DFT results

formula; space group; functional; result
orthorhombic Zn2NiLa; Cmcm; PBE; "ρ 7.24 g/cm3; E_compound − E_competing phases -35 meV atom⁻¹; cohesive energy (E_coh) 3.21 eV/atom; electronic DOS g(EF) 0.50 per eV per atom"
orthorhombic CuRb2F4; Cmce; r²SCAN; "ρ 4.32 g/cm3; E_compound − E_competing phases -28 meV atom⁻¹; cohesive energy (E_coh) 3.82 eV/atom"
monoclinic Mg(OH)2·H2O; P21; r²SCAN+rVV10; "ρ 2.23 g/cm3; cohesive energy (E_coh) 4.02 eV/atom"
monoclinic ZrAc2MgO6; C2/m; r²SCAN; "ρ 8.02 g/cm3; E_compound − E_competing phases -21 meV atom⁻¹; cohesive energy (E_coh) 6.74 eV/atom"